Computed values

formula; case; theory; remark; smallest bond length d(Ga–O) [Å]; longest Ga–O bond [Å]; interatomic distance of the Ga-N bond (substrate to adsorbate) [Å]
clean amorphous InGaZnO4 surface; "surface Ga atom (bonded to 4 O, and to N of the adsorbate; 1.7 Å below the adsorbate-free surface's top heavy atom) beside intact adsorbed HfCp(NMe2)3, areal coverage of 0.86 per square nanometer"; r²SCAN+rVV10; one small patch, and a learned potential made the glass; 1.85; 2.12; 1.99